Simulation summary

formula & symmetry & functional & result \\
\hline
InMnSn & P4/nmm & PBEsol & density of states within about 0.4 eV of the Fermi level 0.630 states/eV per atom; spin polarisation near the Fermi level -21.00 %; largest spin moment on one atom 3.046 μB \\
Pt$_4$Pd$_6$LiAu & I4/mmm & PBEsol & density of states within about 0.4 eV of the Fermi level 1.281 states/eV per atom; shear modulus (Hill average) 63.18 GPa; Young's modulus (Hill average) 171.5 GPa; elastic constant C11 251.7 GPa; elastic constant C12 179.4 GPa; elastic constant C13 173.5 GPa \\